First-principles data

Task: estimate the DFT-r2SCAN result for the ZnSnSbBi (11-20) surface [R3m] (9.1 Å thick).
Answer: work function Φ 4.41 eV

Task: estimate the PET-OMAD-S (machine-learned potential) result for a neutral Sc interstitial in Sc2NiIn [P4/mmm] (32-atom cell, from the pure elements).
Answer: ΔEf 3.28 eV

Task: estimate the vdW-DF2 result for wurtz-stannite Ag2CdSnS4.
Answer: theoretical maximum gap around the Fermi energy 0.251 eV and theoretical highest occupied to lowest unoccupied eigenvalue gap 0.251 eV

Q: What does DFT-HSE06 give for Ta substituting for Mg in chalcopyrite MgGeP2 (10% Ta substitution)?
A: The theoretical maximum gap around the Fermi energy is 0.750 eV, the theoretical highest occupied to lowest unoccupied eigenvalue gap is 0.225 eV, the total magnetization of the cell is 1 Bohr magnetons and the maximum local spin moment is 0.452 Bohr magnetons.
Measurements on undoped MgGeP2 (sphalerite, F-43m) find a band gap of 2.0 eV.

Task: estimate the optB86b-vdW result for a sheet of Sn2PtS6 [C2/m] (1 layer).
Answer: valence band maximum below the vacuum level 6.45 eV

Q: What does DFT-r2SCAN give for IrPd2AgO6 [R3]?
A: The bulk modulus B0 is 160 GPa.

Q: What does HSE03 give for As substituting for Se (site 1 of 5) in Pt4SSe5Te2 [P3m1] (1/15 substitution)?
A: The D(E) averaged from about 0.4 eV below to about 0.4 eV above EF is 0.194 states/eV per atom.

Task: estimate the r2SCAN+D3(BJ) result for a neutral H interstitial in IrPdSi [F-43m] (48-atom cell).
Answer: D(E) averaged from about 0.4 eV below to about 0.4 eV above EF 0.319 states/eV per atom